scalar-relativistic ωB97M-V run on two-atom system of uncharged Na and Si in free space, lowest electronic state found, relative to the separate atoms (remark: not checked against measurements) finished: E_int at R = 0.35 Å = 1024.2 eV, E_int at R = 0.4 Å = 740.1 eV, E_int at R = 0.45 Å = 557.5 eV, E_int at R = 0.5 Å = 436.5 eV, E_int at R = 0.6 Å = 273.4 eV, E_int at R = 0.7 Å = 158.9 eV